DFT results

InGaZnO4 in the amorphous state, In atom (with a share of the trapped electrons; neighbours O at 2.16, 2.18, 2.43 and 2.59 Å; nearest metal Ga at 2.75 Å; 1.73 Å from the defect) at an O vacancy holding one H (charge -1; as H on metal; the missing O was bonded to 1 In, 1 Ga and 1 Zn; nearest metals Ga at 1.4 Å, In at 1.7 Å, Zn at 2.2 Å, Zn at 3.3 Å and In at 3.5 Å)
functional: r²SCAN
remark: not checked against measurements; a learned potential made the glass; metals trap two of the electrons, and in HSE06 such forms are almost never as stable as charge +1; without the cell's charged background, about 0.2 eV higher per unit of positive charge; with the core hole its sign may differ
initial-state In 1s binding energy relative to the average for indium in the defect-free film: 0.41 eV
initial-state In 1s core-level binding energy shift relative to the same atom in the defect-free structure: 0.26 eV